{"compound": "Si(100)-(2×1), with one OH and one H on each dimer, and every OH on the same side of the row", "system": "C atom (in C12H31MoN4; bonded to N and 3 C; one of 2 alike) of reacted Mo(NtBu)2(NMe2)2 (turned into C12H31MoN4 (with H from the slab, on O)), coverage 0.42 per nm²", "method": "r2SCAN on r2SCAN+rVV10 geometries", "remark": "the surface is metastable, as it has a lower form; other products may be lower", "ground-state partial charge on C from Bader analysis [e]": 0.47, "C Bader charge (core-hole state, incl. hole charge) [e]": -0.66, "change in adsorbate Bader electron population from the ground state to the core-hole state (overestimates electron transfer)": 0.15, "initial-state C 1s CLS range over like atoms (max − min) [eV]": 0.05}
{"compound": "a-Si3N4 carrying 4.3 F and 4.3 NH per square nanometre", "system": "C atom (bonded to 3 H and N; one of 2 alike) of intact adsorbed HNMe2, θ = 0.86 nm⁻²", "method": "r2SCAN on r2SCAN+rVV10 geometries", "remark": "one small patch, and a learned potential made the glass; the surface is metastable, as it has a lower form", "ground-state partial charge on C from Bader analysis [e]": 0.30, "C Bader charge (core-hole state, incl. hole charge) [e]": -0.79, "change in adsorbate Bader electron population from the ground state to the core-hole state (overestimates electron transfer)": 0.13}